Calculated properties

4H-silicon carbide, complex formed by Al at the Si position and a C monovacancy, 4H polytype, charge -2, spin 1/2, on the hexagonal site of Si and the quasi-cubic site of C, about Cs symmetry, nucleus: Si with 4 C at 1.87 to 1.90 Å, 3.13 Å from the atom with the most spin, mean of 2 alike by PBEsol on HSE06 geometries → integrated spin magnetization in the atom's Voronoi volume 0.015 electrons
unmodified HfO2(001) in the monoclinic phase, ordered monolayer of the sulfonic acid C18H38O3S (R-SO3H → RSO3* + H*, R = octadecyl, H* on a surface anion), molecular coverage 3.79 nm⁻², 1 per periodic cell by rev-vdW-DF2 (remark: not checked against measurements) → monolayer formation energy per molecule from the uncoated substrate and the vapor (negative values favorable) -4.33 eV, area-normalized reaction energy with respect to the uncoated substrate and the vapor (negative values favorable) -16.4 eV/nm²
a single Hf adatom on Ta(110) by RPBE (remark: the same calculation in r2SCAN+rVV10 missed its lab check on barriers) → ΔE_hop, easy direction 0.368 eV
zinc-blende Ge0.5Si0.5, In at the Ge position, ordered host, 1×10²⁰ defects per cm³ in charge state -1, excluding free-carrier scattering by r2SCAN + T-matrix and Boltzmann transport (remark: this method missed its lab check on dopants that give free carriers; the real, disordered material conducts heat much less well) → κ_L reduction at 300 K 52 %, added lattice thermal resistivity Δ(1/κ_L) at 300 K 8.6 m K/kW
zinc-blende CdS (F-43m), interstitial Si, in the growth that favours it most, with chemical potentials relative to the elements of 0 eV for Si by r2SCAN with HSE06 band edges (remark: a lower state may be missing; the guest may have taken a host atom's site; not checked against measurements) → formation energy (charge +2, Fermi level at VBM) 0.01 eV, defect formation energy E^f for a mid-gap Fermi level 2.12 eV
the aqueous cleavage of the Ge-Si bond of Ge(SiH3)F2-SiH3 (a cluster model of SiGe) by OH⁻, 3 further explicit waters, etchant at 1 mol/L, associative path by ωB97M-V/C-PCM//B3LYP-D4 (remark: this method missed its lab check; no saddle was found, so a constrained structure stands in for it) → Gibbs energy of activation Δ‡G for TS1 measured from the isolated reactants (formation of the Ge-O bond, 25 °C) 26.0 kJ/mol
freestanding (100)-oriented film of TiO2 in the α-PbO2 structure (Pbcn, 10 cation layers thick), indices defined for lattice constants 4.5, 5.5, 4.9 Å, nothing adsorbed by r2SCAN+rVV10 (remark: not checked against measurements) → CN_eff (cation layer 1 from the surface, two-face average) 4.5, CN_eff (cation layer 2 from the surface, two-face average) 5.8, CN_eff (cation layer 3 from the surface, two-face average) 5.6, CN_eff (cation layer 4 from the surface, two-face average) 5.6, CN_eff (cation layer 5 from the surface, two-face average) 5.6
B19 AuCd (Pmma), r2SCAN structure, axes b < a < c by r2SCAN with spin–orbit coupling → average Fermi velocity 14.6 ×10⁵ m/s
glassy InGaZnO4, O atom (bonded to 2 Ga and 1 Zn; 2.88 Å from the defect) at an O vacancy holding two H (charge 0; as two H on metals; the missing O was bonded to 2 Ga and 1 Zn; nearest metals Ga at 1.7 Å, Ga at 1.9 Å, Zn at 2.0 Å, Zn at 3.8 Å and In at 3.9 Å) by HSE06 on r2SCAN geometries (remark: such values missed their lab check; a learned potential made the glass) → ¹⁷O quadrupolar coupling constant C_Q 4.99 MHz
reaction Ti(N(CH3)2)2Cl* + AlH3Cl* → TiH(N(CH3)2)2Cl* + AlH2Cl* on Al-terminated Al3Ti(110) by rev-vdW-DF2 → Al-H bond length in the transition state (breaking bond) 2.48 angstrom, forming Ti-H bond distance at the TS 2.96 angstrom, TS imaginary mode frequency with a frozen slab (absolute value) 281 cm-1, transition-state net Bader charge of the adsorbate -2.61 e, zero-point energy correction to the forward activation energy -0.02 eV
formation of MoO2Cl* and HCl* from MoO2Cl2* and H* on the (001) facet of β-Mo2N terminated by both molybdenum and nitrogen by harmonic transition-state theory on optB88-vdW//rev-vdW-DF2 (remark: the same calculation in rev-vdW-DF2 missed its lab check on barriers; probably too high; only an estimate, as no saddle converged) → base-10 logarithm of the per-site forward rate constant in s⁻¹ at 200 °C and unit coverages -11.4, base-10 logarithm of the per-site forward rate constant in s⁻¹ at 300 °C and unit coverages -6.8, base-10 logarithm of the per-site forward rate constant in s⁻¹ at 400 °C and unit coverages -3.5, log10 k_b (s⁻¹ per site, unit coverages) at 300 °C 11.8
CH3NCH2 adsorbed on the Si-terminated TaSi2(10-12) surface by rev-vdW-DF2 → shortest C–Si bond length between adsorbate and surface 1.91 angstrom, shortest N–Si bond length between adsorbate and surface 1.93 angstrom, shortest N–Ta bond length between adsorbate and surface 2.27 angstrom, longest C–H bond in the adsorbed species 1.11 angstrom, C–N bond distance in the adsorbate 1.48 angstrom
2H-tungsten diselenide, Ti at the W position, 2H polytype, at the measured lattice, charge 0, atom: W with 6 Se at 2.51 to 2.53 Å, 3.3 Å from the defect by r2SCAN ΔSCF (remark: such values missed their lab check, which had only other elements; the ground state's spin is unsure) → W 4f core-level shift relative to the perfect crystal -0.25 eV, initial-state contribution to the W 4f core-level shift relative to the perfect crystal -0.16 eV, final-state contribution to the W 4f core-level shift relative to the perfect crystal -0.09 eV
amorphous Ta2O5 film surface with an areal OH density of 4.7/nm², reaction MoOCl4 → MoOCl3* + Cl* (with one of the surface's O pulled off it and onto the Mo), A = 1.27 nm², P = 10 Pa by transition-state theory on rev-vdW-DF2//r2SCAN+rVV10 (remark: this method missed its lab check on sticking probabilities; a lower path may exist; includes a surface proton's move; one patch of a glass that a learned potential made; the slab has a lower form; with estimated vibrations) → base-10 logarithm of the unimolecular rate constant from the adsorbed state in s⁻¹ at 250 °C 8.1
α-cristobalite SiO2(101) with 4.9 single silanols per nm², O atom (in a molecule with no bond to the surface; bonded to C and Hf; accepting an H bond from O) of intact adsorbed Hf(MeCp)2Me(OMe), coverage 0.61 per nm² by HSE06 ΔSCF on r2SCAN+rVV10 geometries (remark: not checked against measurements) → core-level O 1s binding-energy shift (relative to O bonded to C and Hf in gaseous Hf(MeCp)2Me(OMe)) 0.40 eV
a Ga vacancy with added 2 H near the interface of amorphous SiO2 on amorphous InGaZnO4, 2.6 Å into the amorphous InGaZnO4 from interface 1 by TASK (remark: one site in one model; a metastable level in HSE06; the glass itself may hold the carrier; includes a wider rearrangement of the stack; an unsure charge correction; the same calculation in HSE06 missed its lab check) → (+4/+3) charge transition level above the VBM of amorphous InGaZnO4 0.53 eV
Ta(HBr)(NH2)Br3 adsorbed on N-terminated ε-TaN(10-11) by r2SCAN+rVV10//rev-vdW-DF2 (remark: the same calculation in rev-vdW-DF2 missed its lab check) → ΔE_f [Ta(s), HBr(g), NH3(g), H2(g) reference] -7.76 eV
gas-phase DEA reaction SbH2(NCO) + e⁻ → SbH(NCO) + H⁻ by ωB97M-V//ωB97X-D3(BJ) (remark: not checked against measurements) → thermochemical onset at 0 K 1.92 eV
gaseous InMe(NHMe), name: methyl(methylamido)indium by ωB97M-V without VV10//ωB97X-D3(BJ) (remark: not checked against measurements) → isotropic static electronic polarizability 12.4 Å³
gaseous BCl2(OSiMe3), name: dichloro(trimethylsiloxy)borane by ωB97M-V//ωB97X-D3(BJ) → E(cation//cation) − E(cation//neutral) -0.93 eV
atomic O adsorbed on amorphous Si3N4 with 4.3 NH2 and 4.3 NH per nm², coverage 0.86 per nm² by HSE06-D3//r2SCAN+rVV10 (remark: not checked against measurements; one small patch, and a learned potential made the glass; the surface is metastable, as it has a lower form; a bond of the surface opens) → adsorption energy E_ads (negative = exothermic) -3.33 eV, adsorption energy per half O2 molecule consumed, free O2 as reference -0.62 eV
amorphous In-Ga-Zn-O (In:Ga:Zn = 1:2:1), O atom (of a hydroxyl; neighbours Ga at 1.85 Å (which has 4 O), In at 2.11 Å (6 O); H at 1.003 Å; 1.0 Å from the defect) at interstitial H (charge +1; as a hydroxyl; nearest metals Ga at 2.5 Å, Ga at 2.5 Å, In at 2.6 Å, Ga at 2.9 Å and Ga at 3.3 Å) by r2SCAN with half a core hole (remark: such values missed their lab check; a learned potential made the glass) → oxygen K-edge absorption threshold shift ΔE relative to the same atom in the absence of the defect 2.33 eV, O K-edge XANES centroid shift (same atom, with defect minus without) 2.13 eV
dissociation of adsorbed HCN into adsorbed CN and H on the Si/Ti-terminated Ti5Si3(0001) surface by optB88-vdW//rev-vdW-DF2 (remark: not checked against measurements; its magnetic state may differ from rev-vdW-DF2's; the program warned about an electronic state) → reaction energy with each species adsorbed separately -0.12 eV
ZnO (P63mc) with Hf on 6.25% of the Zn sites (2.6×10²¹ cm⁻³), periodic array of neutral dopants, at the undoped r2SCAN lattice, no spin-orbit coupling by TASK on r2SCAN geometries (remark: the same calculation in HSE06 missed its lab check) → calculated doping-induced band gap change between the host-like band edges -0.372 eV